Computed values

Task: estimate the r2SCAN+SOC result for a (100)-oriented surface of BaZn2AsSb (P4/nmm) (9.7 Å film) (remark: doubtful).
Answer: near-Fermi-level density of states (DOS, window half-width ≈ 0.2 eV) 0.300 states/eV per atom

Task: estimate the DFT-r2SCAN result for Ti-site La (7-fold site) in Ti5Se4 (I4/m) (20% La).
Answer: near-Fermi-level density of states (DOS, window half-width ≈ 0.4 eV) 0.883 states/eV per atom

Task: estimate the GAM result for Ag2Cu (P3m1).
Answer: near-Fermi-level density of states (DOS, window half-width ≈ 0.4 eV) 0.268 states/eV per atom

Task: estimate the DFT-PBEsol result for a (101)-oriented surface of CdS (cadmium sulphide) (P4_2/mnm) (10.7 Å film).
Answer: E_surf 0.4 J/m2

Task: estimate the OFR2 result for Ta2W4Mo (Cm).
Answer: near-Fermi-level density of states (DOS, window half-width ≈ 0.4 eV) 0.444 states/eV per atom

Q: What does DFT-PBEsol give for Lu substituting for Au (next to 10 Au and 2 Sn) in Au5Sn (R32) (1 in 20) (remark: doubtful)?
A: The substitution energy E_sub is -2.1 eV.

Q: What does DFT-r2SCAN give for the (110) surface of Mg5Rh4In (P4/mmm) (6.6 Å film)?
A: The E_vac − E_F is 4.3 eV.

Task: estimate the DFT-PBEsol result for V5MnRu6 (Cmmm) (remark: not the ground state).
Answer: total magnetic moment per atom 0.4 μB/atom